silver (Ag) in Fm-3m, no. 225, in shear on (110) along [001], other stresses relaxed by r²SCAN (remark: not checked against measurements; approximate; only a few wavevectors were tested) → ideal strength (true stress, limited by elastic instability) 5.51 GPa, engineering shear strain at the onset of instability 14.2 %
reaction Ru(MeCp)2* → Ru(MeCp)* + (MeCp)* on Ru(0001) precovered with 7.5 NH per nm², 1.59 nm² cell by rev-vdW-DF2 (remark: the layer has a lower arrangement that the search missed; DFT didn't follow the whole path) → ruthenium-carbon distance in the activated complex (bond being broken) 2.19 Å, magnitude of the imaginary frequency at the transition state in the rigid-slab approximation 70 cm^-1, total net Bader charge of the adsorbed species in the TS geometry -0.38 e, ZPE difference between transition state and initial state -0.21 eV
initially bare monoclinic HfO2(-111), then modified (added HF: 0.8 per nm²), recoil ejection of F from the surface, kick along the outward normal to the F atom, which has 2 F-Hf bonds to the surface and lies 0.81 Å below the highest atom, 1.31 nm² cell at 0 K by PBEsol on r²SCAN geometries (remark: not checked against measurements) → energy required to fully detach neutral F without re-optimisation of any atomic positions 7.73 eV
amorphous indium gallium zinc oxide with an atomic ratio of In:Ga:Zn = 1:4:1, O atom (neighbours Ga at 1.87 Å (which has 4 O), Zn at 1.92 Å (4 O), In at 2.21 Å (6 O)), defect-free, quenched sample 1, 1 eV broadening, energy scale calibrated to ZnO's measured peak by LAK with a full core hole on r²SCAN geometries (remark: such values missed their lab check; a learned potential made the glass) → O K-edge onset energy (σ = 0.25 Mb) 531.83 eV, O K-edge absorption centroid position in the 528–548 eV window 538.35 eV, X-ray absorption peak energy E$_{p}$ (O K edge, 1st of 3 peaks) 533.8 eV, E$_{peak}$ (O K-edge XAS, 2nd of 3 peaks) 536.8 eV, O K-edge photoabsorption peak location (no. 3 of 3) 543.2 eV
Sn on Ga's site near the interface of amorphous Al2O3 on amorphous InGa3Zn2O8, 0.7 Å into the amorphous InGa3Zn2O8 from interface 1, at a site bonded to 4 O by r²SCAN (remark: one site in one model; includes a wider rearrangement of the stack; not converged with the cell's size; the same calculation in HSE06 missed its lab check) → effective U for charge state 0 -0.90 eV
trivalent silicon defect bonded to two Si atoms and one O atom near the interface of La-doped HfO$_{2}$/SiO$_{2}$ on Si(001), 0.5 Å into the Si from interface 1, the upper (001) face of Si against SiO2, total charge +1, reaction: Si-H → bare Si + H in a nearby bond by r²SCAN + harmonic transition-state theory (remark: one path at one site in one model; only H's modes are counted; no tunnelling; the same calculation in HSE06 missed its lab check) → k$_{r}$,H/k$_{r}$,D at 125 °C 1.8, k$_{r}$,H/k$_{r}$,D at 400 °C 1.6
Sr- and W-codoped o-HfO$_{2}$ (Pca2₁), Sr at 3.12% and W at 3.12% of the cation sublattice, stress-free, one quasi-random Hf30SrWO64 cell, uniform polarization reversal through the tetragonal structure by r²SCAN+rVV10 (remark: the tetragonal structure is distorted) → average displacement of the anions with respect to the cations 0.568 Å, Z* of an anion averaged over its travel -1.95 e
rhombohedral lanthanum aluminate, Rh at the Al position by r²SCAN with HSE06 band edges (remark: such peaks were too low in GaN) → peak photon energy emitted if electron capture by the +1 charge state is radiative 2.87 eV
fluorinated (111) facet of bixbyite In$_{2}$O$_{3}$ carrying 3.4 F per square nanometre, reaction In* + 3 F* + 3 SiI4(g) → In vacancy + InI3(g) + 3 SiFI3(g) at a top In atom (originally bonded to 3 O and 3 F), 1.78 nm² cell by r²SCAN+rVV10 (remark: this method missed its lab check on which materials etch) → overall energy of reaction per atom etched 2.04 eV
amorphous GeSe, reaction Ge-Se + NH3 → Ge-NH2 + H-Se of one molecule with one Ge-Se bond, at one 2.51 Å bond picked for a low product, with the attacked Ge bonded to 3 Se, and the leaving Se to 2 Ge at an angle of 101° to the bond by rev-vdW-DF2 on r²SCAN+rVV10 geometries (remark: barely checked against measurements; a learned potential made the glass; probably about 0.2 eV too low, to judge by coupled cluster on molecules; the attacked bond doesn't fully break) → saddle-point energy (isolated molecule + pristine glass taken as zero) 1.58 eV, activation energy relative to the molecule's lowest-energy state next to the bond 1.21 eV
fluorinated wurtzite ZnO(10-10), with 11.9 F per nm², ligand transfer F* + SiHCl(CH3)2 → Cl* + SiHF(CH3)2, which hands Cl to a top Zn atom (originally bonded to 4 F and 1 O), 1.34 nm² cell by RPBE//r²SCAN+rVV10 (remark: not checked against measurements; the surface is metastable, as it has a lower form) → most strongly bound state energy found, relative to the isolated reactants -0.43 eV, ΔE$_{reaction}$, most strongly bound state found to noninteracting products -0.32 eV
magnesium oxide (MgO) in Fm-3m, no. 225, Ni at the Mg position, charge +1, spin 1/2, about D4h symmetry, nucleus: Ni with 6 O at 1.94 to 2.13 Å, part of the defect and with the most spin by r²SCAN on HSE06 geometries (remark: transition-metal guests' couplings missed their lab check; the orbital term is left out, and may be large) → b(⁶¹Ni) (A∥ = a$_{iso}$ + 2b) -64.2 MHz
β-Ga2O3 in C2/m, C on O's site next to Ca on Ga's site, charge 0, spin 1/2, on the O site with 3 Ga at a mean 1.91 Å and the Ga site with 6 O at a mean 2.00 Å, about C1 symmetry, nucleus: C with 1 O at 1.42 Å, 2 Ga at 1.95 to 2.06 Å and 1 Ca at 2.58 Å, part of the defect and with the most spin by DD-PBE0 on HSE06 geometries → A$_{iso}$(¹³C) 96.9 MHz, ¹³C anisotropic hyperfine parameter b (A∥ = a + 2b) 67.6 MHz, Voronoi atomic spin population ρ 0.716 electrons
chlorinated α-Al2O3(0001), with 5.1 terminal Cl and 5.1 bridging OH per nm², reaction O-H* + AlMe2(OiPr) → O-AlMe(OiPr)* + CH4 (first ligand exchange), 1.37 nm² cell by r²SCAN+rVV10 → d(Al-O) of the new bond, product 1.94 Å
interstitial Ir in amorphous ZrO$_{2}$, charge 0, mean over cells' lowest sites by r²SCAN (remark: a learned potential made the glass) → Bader effective charge of Ir, positive for electron loss 0.09 e, total magnetisation 1 μB
interstitial O near the SiO$_{2}$/Si(001) interface with 1.5% in-plane biaxial tension, 5.1 Å into the amorphous SiO2 from interface 2, bonded to 1 O + 1 Si at charge 0, bonded to 2 Si at charge -2 by TASK (remark: one site in one model; the defect moves or rebonds away from this site; not converged with the cell's size; its depth differs with its charge; the same calculation in HSE06 missed its lab check) → effective U for charge state -1 0.31 eV